First-principles data

DFT (PBEsol) gives Hf3Ge3N8 (No. 166) (remark: without LO-TO splitting) a highest optical phonon frequency at Γ of 842 cm⁻¹.

TPSS gives Cs2GeCl2I2 (No. 139) a directionally averaged hole effective mass (harmonic mean) of 0.422 m_0.

DFT (r2SCAN) gives CaMg2WO6 (No. 146) (remark: doubtful) a directionally averaged hole effective mass (harmonic mean) of 3.041 m_0.

DFT (r2SCAN) gives SrInGaSe4 (No. 23) a crystallographic density D_x of 4.917 g/cm^3, a mean distance to the closest neighbouring atom of 2.574 Å, a cell length a of 6.502 Å, a lattice constant b of 7.791 Å, a c-axis lattice parameter of 7.841 Å and a mean interatomic distance between indium and its 4 nearest neighbouring atoms of 2.599 Å.

TASK gives Ti6In2ON (No. 225) an electronic density of states near the Fermi level (within about 0.4 eV) of 0.594 states/eV per atom, an electron spin polarization in an energy window around E_F of 37.48 % and a maximum local spin moment of 1.040 μB.

hybrid DFT (HSE06) gives Cs2KOI (P4/mmm) a computed band gap of 1.55 eV.

DFT (PBEsol) predicts that HfTi2Hg3 (P4/mmm) has a computed band gap of 0.00 eV.

r²SCAN+rVV10 gives CdCuO2 (No. 122) a magnetic moment per atom of 0.25 μB/atom.

DFT (r2SCAN) gives TiN (P-62m) (remark: without LO-TO splitting) a highest optical phonon frequency at Γ of 713 cm⁻¹.

r²SCAN+SOC gives Rb2Hg2TeSe (No. 12) an atomic volume of 43.5 Å³/atom.

DFT (r2SCAN) predicts that Ga2SeS (No. 10) has a frequency of the lowest Γ-point optical mode (negative values denote imaginary frequencies) of 58.15 cm⁻¹.

r²SCAN+D3(BJ) predicts that KSnFI2 (No. 11) (biaxial ε_∥ = +3%, (001) plane) has a cell length a of 8.509 Å, a lattice constant b of 4.622 Å, a c-axis lattice parameter of 8.897 Å, a crystallographic density D_x of 4.369 g/cm^3, a mean distance to the closest neighbouring atom of 2.655 Å and a shortest center-to-vertex distance in the I coordination polyhedron of 3.174 Å.

DFT (r2SCAN) gives V3Al4 (No. 71) an atomic volume of 14.3 Å³/atom.

SevenNet-l3i5 (machine-learned potential) gives LaScIn2O6 (No. 148) a frequency of the lowest Γ-point optical mode (negative values denote imaginary frequencies) of 96.74 cm⁻¹.

DFT (PBEsol) gives Mo3WO12 (P1) a CBM effective mass of 0.54 m_0.

hybrid DFT (HSE06) gives Cu3VO3Te (R3m) (remark: without LO-TO splitting) a highest optical phonon frequency at Γ of 789 cm⁻¹.

PET-OMAD-S (machine-learned potential) gives AlInGaAsP2 (No. 20) an atomic volume of 22.7 Å³/atom.

DFT (r2SCAN) predicts that Y2Pt3Si (No. 166) has a computed band gap of 0.00 eV.

HSE03 predicts that Ti2N (P-3m1) (+1.2% shear strain between [11-20] and [1-100]) has an electronic density of states near the Fermi level (within about 0.2 eV) of 0.775 states/eV per atom, a ⟨v_F⟩ of 2.775 10⁵ m/s, a ΔE vs. the undeformed cell of 0.960 meV atom⁻¹ and a τ_shear of 2.065 GPa.

PET-MAD-S 1.6 (machine-learned potential) predicts that ScInAlN3 (No. 156) (-2.25% [1-100] uniaxial strain, lateral dimensions fixed) has a ΔE vs. the undeformed cell of 7.401 meV atom⁻¹ and an axial stress under uniaxial loading (tensile positive) of -10.11 GPa.

DFT (r2SCAN) gives InP (biaxial ε_∥ = +1%, (110) plane) a frequency of the lowest Γ-point optical mode (negative values denote imaginary frequencies) of 288.4 cm⁻¹.

DFT (r2SCAN) predicts that B20 PdGa (with the lattice vectors of PdAl) has an electron-phonon coupling strength λ of 0.252 and an electronic mean free path at T = 300 K of 13.08 nm.

HISS predicts that LaHS2 (No. 11) (-3% [100] uniaxial strain, lateral dimensions fixed) has a computed band gap of 3.61 eV.

hybrid DFT (HSE06) gives Ru5Pt (No. 187) a computed band gap of 0.00 eV.